- fcc Cu(111) capped with an ordered single layer of H at one atom per primitive surface unit cell, (1×1) slab: r²SCAN + Boltzmann transport (remark: this method missed its lab check; the layer's order was imposed; the layer has no moiré or disorder to scatter from) non-specularity 1 − p of electron scattering (0 if specular) 0.198, (ρ_film − ρ0)·t/2 for a thick film with two identical surfaces 2.31 μΩ cm nm
- D022 Al3Ti(112) with one adsorbed F atom per cell, 110 Å² surface cell: LAK + Boltzmann transport (remark: the same calculation in r2SCAN missed its lab check on pure metals) non-specularity 1 − p of electron scattering (0 if specular) 0.830, direction-averaged (ρ − ρ_bulk)·d per surface of a thick film 20.98 μΩ cm nm, surface-scattering contribution to the resistivity–thickness product per surface, thick-film limit, current along [11-1] 24.33 μΩ cm nm, surface-scattering contribution to the resistivity–thickness product per surface, thick-film limit, current along [1-10] 17.60 μΩ cm nm, diffuse electron scattering cross section per defect 15.4 Å², Δ(ρt) relative to the clean surface, per defect per nm² 3.90 μΩ cm nm
- Al/Sc-terminated L12 Al3Sc(110) with a flat, clean surface, (1×1) slab: r²SCAN + Boltzmann transport (remark: this method missed its lab check on pure metals) non-specularity 1 − p of electron scattering (0 if specular) 0.160, direction-averaged (ρ − ρ_bulk)·d per surface of a thick film 3.97 μΩ cm nm, surface-scattering contribution to the resistivity–thickness product per surface, thick-film limit, current along [001] 4.22 μΩ cm nm, surface-scattering contribution to the resistivity–thickness product per surface, thick-film limit, current along [1-10] 3.72 μΩ cm nm, diffuse scattering fraction 1 - p before relaxation (0 for specular scattering) 0.176, resistivity size-effect coefficient per surface, Δρ × t, thick-film limit, diffuse limit (p = 0) 24.74 μΩ cm nm
- P-3m1 Pt2Al3(01-12) roughened by 0.5 monolayer of its own atoms on random lattice sites, average of 2 samples, 151 Å² surface supercell: LAK + Boltzmann transport (remark: the same calculation in r2SCAN missed its lab check on pure metals) non-specularity 1 − p of electron scattering (0 if specular) 0.835, direction-averaged (ρ − ρ_bulk)·d per surface of a thick film 24.32 μΩ cm nm, surface-scattering contribution to the resistivity–thickness product per surface, thick-film limit, current along [2-1-10] 18.38 μΩ cm nm, surface-scattering contribution to the resistivity–thickness product per surface, thick-film limit, current along [01-1-1] 30.28 μΩ cm nm
- atomically flat, clean P6322 Al5W (10-10) surface with Al termination, (1×1) slab: PBEsol + Boltzmann transport (remark: the same calculation in r2SCAN missed its lab check on pure metals) non-specularity 1 − p of electron scattering (0 if specular) 0.429, direction-averaged (ρ − ρ_bulk)·d per surface of a thick film 22.93 μΩ cm nm, surface-scattering contribution to the resistivity–thickness product per surface, thick-film limit, current along [1-210] 10.37 μΩ cm nm, surface-scattering contribution to the resistivity–thickness product per surface, thick-film limit, current along [0001] 35.72 μΩ cm nm, diffuse scattering fraction 1 - p before relaxation (0 for specular scattering) 0.447, resistivity size-effect coefficient per surface, Δρ × t, thick-film limit, diffuse limit (p = 0) 53.48 μΩ cm nm
- Pnma Rh2Si(010) with one adsorbed O atom per cell, 80 Å² surface cell: r²SCAN + Boltzmann transport (remark: this method missed its lab check on pure metals; a wider cell would probably scatter more) non-specularity 1 − p of electron scattering (0 if specular) 0.677, direction-averaged (ρ − ρ_bulk)·d per surface of a thick film 15.92 μΩ cm nm, surface-scattering contribution to the resistivity–thickness product per surface, thick-film limit, current along [100] 21.64 μΩ cm nm, surface-scattering contribution to the resistivity–thickness product per surface, thick-film limit, current along [001] 10.19 μΩ cm nm, diffuse electron scattering cross section per defect 18.9 Å², Δ(ρt) relative to the clean surface, per defect per nm² 4.45 μΩ cm nm
- bcc Mo(211) capped with a thin melt-quenched Al2O3 layer, layer areal density 51 atoms/nm², average of 2 samples, 146 Å² in-plane cell: r²SCAN + Boltzmann transport (remark: this method missed its lab check; a learned potential made the layer) non-specularity 1 − p of electron scattering (0 if specular) 0.728, direction-averaged (ρ − ρ_bulk)·d per surface of a thick film 8.35 μΩ cm nm, surface-scattering contribution to the resistivity–thickness product per surface, thick-film limit, current along [1-1-1] 7.40 μΩ cm nm, surface-scattering contribution to the resistivity–thickness product per surface, thick-film limit, current along [01-1] 9.30 μΩ cm nm
- Ru2Al3(110) surface (Os2Al3 prototype) with one nitrogen adatom per simulation cell, surface cell area 155 Å²: LAK + Boltzmann transport (remark: the same calculation in r2SCAN missed its lab check on pure metals) non-specularity 1 − p of electron scattering (0 if specular) 0.563, direction-averaged (ρ − ρ_bulk)·d per surface of a thick film 28.86 μΩ cm nm, surface-scattering contribution to the resistivity–thickness product per surface, thick-film limit, current along [1-10] 21.91 μΩ cm nm, surface-scattering contribution to the resistivity–thickness product per surface, thick-film limit, current along [001] 35.86 μΩ cm nm, diffuse electron scattering cross section per defect 24.1 Å², Δ(ρt) relative to the clean surface, per defect per nm² 12.38 μΩ cm nm
- Si-terminated C54 TiSi2(010) roughened by 0.5 monolayer of its own atoms on random lattice sites, mean of 2 samples, cut with its top layer 0.72 Å above the next (Ti) layer, 163 Å² surface cell, with a the shortest axis and c the longest: PBEsol + Boltzmann transport (remark: the same calculation in r2SCAN missed its lab check on pure metals; the bare face reconstructs in this cell) non-specularity 1 − p of electron scattering (0 if specular) 0.800, direction-averaged (ρ − ρ_bulk)·d per surface of a thick film 15.50 μΩ cm nm, surface-scattering contribution to the resistivity–thickness product per surface, thick-film limit, current along [100] 14.69 μΩ cm nm, surface-scattering contribution to the resistivity–thickness product per surface, thick-film limit, current along [001] 16.34 μΩ cm nm
- thin melt-quenched Al2O3 film on fcc Cu(110), layer areal density 51 atoms/nm², average of 2 samples, 108 Å² in-plane cell: LAK + Boltzmann transport (remark: the same calculation in r2SCAN missed its lab check; a learned potential made the layer) non-specularity 1 − p of electron scattering (0 if specular) 0.459, direction-averaged (ρ − ρ_bulk)·d per surface of a thick film 6.05 μΩ cm nm, surface-scattering contribution to the resistivity–thickness product per surface, thick-film limit, current along [1-10] 6.25 μΩ cm nm, surface-scattering contribution to the resistivity–thickness product per surface, thick-film limit, current along [001] 5.86 μΩ cm nm
- CsCl-type RuSi(110) with one adsorbed N atom per cell, 96 Å² surface cell: PBEsol + Boltzmann transport (remark: the same calculation in r2SCAN missed its lab check on pure metals; a wider cell would probably scatter more) non-specularity 1 − p of electron scattering (0 if specular) 0.455, direction-averaged (ρ − ρ_bulk)·d per surface of a thick film 14.11 μΩ cm nm, surface-scattering contribution to the resistivity–thickness product per surface, thick-film limit, current along [001] 9.30 μΩ cm nm, surface-scattering contribution to the resistivity–thickness product per surface, thick-film limit, current along [1-10] 18.91 μΩ cm nm, diffuse electron scattering cross section per defect 19.0 Å², Δ(ρt) relative to the clean surface, per defect per nm² 5.88 μΩ cm nm
- D513 Cu2Al3(11-20) with one adsorbed N atom per cell, surface cell area 142 Å²: PBEsol + Boltzmann transport (remark: the same calculation in r2SCAN missed its lab check on pure metals; a wider cell would probably scatter more) non-specularity 1 − p of electron scattering (0 if specular) 0.577, direction-averaged (ρ − ρ_bulk)·d per surface of a thick film 15.54 μΩ cm nm, surface-scattering contribution to the resistivity–thickness product per surface, thick-film limit, current along [0001] 19.12 μΩ cm nm, surface-scattering contribution to the resistivity–thickness product per surface, thick-film limit, current along [1-100] 11.92 μΩ cm nm, diffuse electron scattering cross section per defect 42.7 Å², Δ(ρt) relative to the clean surface, per defect per nm² 11.50 μΩ cm nm
- Al-terminated CsCl-type NiAl(210) with a flat, clean surface, primitive surface cell: r²SCAN + Boltzmann transport (remark: this method missed its lab check on pure metals) non-specularity 1 − p of electron scattering (0 if specular) 0.817, direction-averaged (ρ − ρ_bulk)·d per surface of a thick film 10.67 μΩ cm nm, surface-scattering contribution to the resistivity–thickness product per surface, thick-film limit, current along [001] 7.82 μΩ cm nm, surface-scattering contribution to the resistivity–thickness product per surface, thick-film limit, current along [1-20] 13.53 μΩ cm nm, diffuse scattering fraction 1 - p before relaxation (0 for specular scattering) 0.819, resistivity size-effect coefficient per surface, Δρ × t, thick-film limit, diffuse limit (p = 0) 13.06 μΩ cm nm
- CsCl-type IrAl(110) roughened by a two-layer-high mound of about one monolayer of its own atoms, surface cell area 101 Å²: r²SCAN + Boltzmann transport (remark: this method missed its lab check on pure metals; a wider cell would probably scatter more) non-specularity 1 − p of electron scattering (0 if specular) 0.422, direction-averaged (ρ − ρ_bulk)·d per surface of a thick film 18.32 μΩ cm nm, surface-scattering contribution to the resistivity–thickness product per surface, thick-film limit, current along [001] 13.00 μΩ cm nm, surface-scattering contribution to the resistivity–thickness product per surface, thick-film limit, current along [1-10] 23.46 μΩ cm nm
- Si-terminated fluorite CoSi2(100) roughened by a half-monolayer strip of its own atoms between two straight steps, steps about 15.0 Å apart, 113 Å² surface cell: LAK + Boltzmann transport (remark: the same calculation in r2SCAN missed its lab check on pure metals; the bare face reconstructs in this cell) non-specularity 1 − p of electron scattering (0 if specular) 0.456, direction-averaged (ρ − ρ_bulk)·d per surface of a thick film 7.42 μΩ cm nm, surface-scattering resistivity × thickness per surface of a thick film, for transport along the steps in the [011] direction 3.53 μΩ cm nm, surface-scattering resistivity × thickness per surface of a thick film, for transport across the steps along [01-1] 11.25 μΩ cm nm
- bcc W(110) with 4.4 Cl atoms per nm², deposited at random and annealed, mean of 2 samples, 114 Å² surface cell: r²SCAN + Boltzmann transport (remark: this method missed its lab check) non-specularity 1 − p of electron scattering (0 if specular) 0.445, direction-averaged (ρ − ρ_bulk)·d per surface of a thick film 6.47 μΩ cm nm, surface-scattering contribution to the resistivity–thickness product per surface, thick-film limit, current along [001] 7.41 μΩ cm nm, surface-scattering contribution to the resistivity–thickness product per surface, thick-film limit, current along [1-10] 5.53 μΩ cm nm